DFT results

| formula | symmetry | case | theory | remark | E$_{form}$ [eV] |
|---|---|---|---|---|---|
| MgZn$_3$S$_3$Te | P3m1, #156 | point defect $\mathrm{v_{Mg}}^{0}$, 32-site supercell, all Δμ = 0 relative to the elemental phases | MACE-MPA-0 (machine-learned potential) | - | 4.3 |
| TaNbAl$_6$ | C2/m, #12 | point defect $\mathrm{v_{Al}}^{0}$ (next to 8 Al, 2 Nb and 2 Ta), 24-site supercell, all Δμ = 0 relative to the elemental phases | PET-MAD-S 1.6 (machine-learned potential) | - | 2.0 |
| PdAu$_4$Cu$_3$Sn$_4$ | C2/m, #12 | point defect $\mathrm{Sn_{Cu}}^{0}$ (site 1 of 3), 36-site supercell, all Δμ = 0 relative to the elemental phases | MACE-MPA-0 (machine-learned potential) | - | 0.5 |
| ScAl$_2$N$_3$ | P3m1, #156 | point defect $\mathrm{N_{Al}}^{0}$ (site 2 of 2), 24-site supercell, all Δμ = 0 relative to the elemental phases | PBE | doubtful: it includes the strain energy of another functional's geometry | 8.8 |
| ThRhGa | P31m, #157 | point defect $\mathrm{Th_{Rh}}^{0}$ (next to 6 Ga and 3 Th), 27-site supercell, all Δμ = 0 relative to the elemental phases | PBEsol | - | 4.1 |
| Al$_4$Sb$_3$P | P$\bar{4}$3m, #215 | point defect $\mathrm{Sb_{i}}^{0}$, 32-site supercell, all Δμ = 0 relative to the elemental phases | LDA | doubtful: it includes the strain energy of another functional's geometry | 2.6 |
| SnSi$_4$C$_5$ | R3m, #160 | point defect $\mathrm{v_{C}}^{0}$ (site 4 of 5), 30-site supercell, all Δμ = 0 relative to the elemental phases | PBE | - | 0.0 |
| In$_4$GaAlAs$_6$ | P1, #1 | point defect $\mathrm{Al_{In}}^{0}$ (site 3 of 4), 24-site supercell, all Δμ = 0 relative to the elemental phases | PBE+rVV10L | doubtful: it includes the strain energy of another functional's geometry | -0.7 |
| GeSiO$_4$ | Cmmm, #65 | point defect $\mathrm{v_{Si}}^{0}$, 24-site supercell, all Δμ = 0 relative to the elemental phases | PBEsol | - | 14.3 |
| NbNiSi | F$\bar{4}$3m, #216 | point defect $\mathrm{Ni_{Nb}}^{0}$, 24-site supercell, all Δμ = 0 relative to the elemental phases | PBEsol | - | 0.0 |
| CdZnSSe | Cm | neutral Cd interstitial, 36-atom cell, from the pure elements | PBE+D3 | doubtful: it includes the strain energy of another functional's geometry | 2.1 |
| ZrNi$_2$ | Fd$\bar{3}$m, #227 | point defect $\mathrm{Ni_{Zr}}^{0}$, supercell size: 24 atoms, chemical potential limit: Ni-rich | MACE-MPA-0 (machine-learned potential) | - | -1.4 |
| HgZn$_3$Se$_2$Te$_2$ | Pmm2, #25 | point defect $\mathrm{v_{Zn}}^{0}$ (site 3 of 3), 32-site supercell, all Δμ = 0 relative to the elemental phases | MACE-MPA-0+D3(BJ) (machine-learned potential) | - | 1.6 |
| Ga4AlP3As2 | Cm | neutral P-on-As antisite, 30-atom cell, from the pure elements | LDA | doubtful: it includes the strain energy of another functional's geometry | -0.1 |
| SiGe | C2/m, #12 | point defect $\mathrm{H_{i}}^{0}$, supercell size: 36 atoms, chemical potential limit: Si-rich | PBE | - | 1.4 |
| In5GaN6 | P3m1 | neutral H interstitial, 36-atom cell, from the pure elements | PBE | - | 0.3 |
| In3GaSe3S | P3m1 | neutral Se-on-S antisite, 32-atom cell, from the pure elements | PBE+D3(BJ) | - | 0.2 |
| Bi3Te2Se | P3m1 | neutral Bi vacancy (site 2 of 6), 36-atom cell, from the pure elements | TPSS | doubtful: it includes the strain energy of another functional's geometry | 1.5 |
| Ca3Sr | Pm-3m | neutral Sr vacancy, 32-atom cell, Sr-rich | r²SCAN | - | 1.4 |
| Ta6CN2 | P312 | neutral O interstitial, 27-atom cell, from the pure elements | vdW-DF | doubtful: it includes the strain energy of another functional's geometry | -1.6 |
| SnSiGe$_2$ | P$\bar{4}$m2, #115 | point defect $\mathrm{v_{Sn}}^{0}$, 32-site supercell, all Δμ = 0 relative to the elemental phases | WC | doubtful: it includes the strain energy of another functional's geometry | 1.7 |
| Hf3ZrO8 | Amm2 | neutral O vacancy (site 3 of 6), 24-atom cell, from the pure elements | PBE | doubtful: it includes the strain energy of another functional's geometry | 6.0 |
| SiO$_2$ | C2, #5 | point defect $\mathrm{O_{i}}^{0}$, supercell size: 24 atoms, chemical potential limit: O-rich | SevenNet-l3i5 (machine-learned potential) | - | 1.8 |
| InGa$_2$As$_3$ | Cm, #8 | point defect $\mathrm{v_{As}}^{0}$ (next to 2 Ga and 2 In), 30-site supercell, all Δμ = 0 relative to the elemental phases | LDA | - | 2.4 |